Computed values

According to DFT-HSE06, extra O atom at an interstitial site near the amorphous Al2O3/amorphous InGa3Zn2O8 interface (located 4.4 Å inside the amorphous InGa3Zn2O8 layer from interface 1, coordinated by 1 In + 2 O at charge +2 and by 1 Ga + 1 In + 1 Zn at charge -2) (remark: one site in one model; its depth differs with its charge; this method missed its lab check; includes rebonding) has a mass-weighted displacement ΔQ between the charge states (+2/+1) of 13.4 amu^½ Å.
At the DFT-HSE06 level, Cd on Zr's site in monoclinic ZrO2 (P21/c) (net spin 1 μB at charge +1 and 0 μB at charge 0) (remark: the same atoms are lower as another defect) shows a mass-weighted displacement ΔQ between the charge states (+1/0) of 2.61 amu^½ Å and a largest displacement of an atom between the charge states (+1/0) of 0.18 Å.
According to DD-r2SCAN, Ni on Y's site in cubic Y2O3 (Ia-3) (on the Y site with 6 O neighbours at a mean 2.28 Å, net spin 1 μB at charge -2 and 0 μB at charge -3, in a metastable form at charge -2) (remark: it has rearranged away from the named sites) has a mass-weighted displacement ΔQ between the charge states (-2/-3) of 3.88 amu^½ Å and a largest displacement of an atom between the charge states (-2/-3) of 0.45 Å.
According to DFT-HSE06, the Al–Fe complex (Al_Si–Fe_i) in Si (silicon) (M_tot = 4 μ_B at q = +1, M_tot = 3 μ_B at q = 0) has a mass-weighted displacement ΔQ between the charge states (+1/0) of 1.64 amu^½ Å and a largest displacement of an atom between the charge states (+1/0) of 0.16 Å.
According to DFT-r2SCAN, Be on Si's site next to Ti on Si's site in 4H-SiC (P63mc) (on the hexagonal site of Si and the quasi-cubic site of Si, net spin 2 μB at charge 0 and 1 μB at charge -1) (remark: the spin is unsure) has a mass-weighted displacement ΔQ between the charge states (0/-1) of 0.83 amu^½ Å and a largest displacement of an atom between the charge states (0/-1) of 0.17 Å.
According to DD-r2SCAN, a substitutional C impurity at the O site in HfZrO4 (HZO) (Pc, #7) (O site, 2 Hf + 2 Zr neighbours at a mean 2.19 Å, net moment 1 μB at charge +5 and 0 μB at charge +4) (remark: it has rearranged away from the named sites; one charge is never the lowest (negative U); an unsure charge correction; a lower structure may be missing) has a mass-weighted displacement ΔQ between the charge states (+5/+4) of 2.37 amu^½ Å and a largest displacement of an atom between the charge states (+5/+4) of 0.21 Å.
According to HISS, a substitutional Ca impurity at the In site in bixbyite indium(III) oxide (Ia-3, #206) (indium site having 6 oxygen neighbours, mean distance 2.18 Å, excess of spin-up over spin-down worth 2 μB at charge +1 and 1 μB at charge 0) (remark: the same atoms are lower as another defect) has a mass-weighted displacement ΔQ between the charge states (+1/0) of 3.56 amu^½ Å and a largest displacement of an atom between the charge states (+1/0) of 0.29 Å.
At the HISS level, N on O's site in HfO2 (Pca21) (on the O site with 3 Hf neighbours at a mean 2.10 Å, net spin 1 μB at charge +2 and 0 μB at charge +1, in a metastable form at charge +2) shows a mass-weighted displacement ΔQ between the charge states (+2/+1) of 3.29 amu^½ Å and a largest displacement of an atom between the charge states (+2/+1) of 0.25 Å.